Calculations on Te on Ge's site at the perfect screw dislocation in Ge (Fd-3m, cubic) (Burgers vector 1/2⟨110⟩, line along ⟨110⟩, core structure: glide set, reconstructed with a double period, one defect per 16.1 Å of line) with r2SCAN meta-GGA yield a distance from Te to its nearest atom (at the core, charge 0) of 2.63 Å, a Löwdin charge of Te (at the core, charge 0) of 0.35 e, a distance of its best site from the core's centre (charge 0) of 4.0 Å and an excess Voronoi volume of its best site in the clean core (charge 0) of 2.8 %.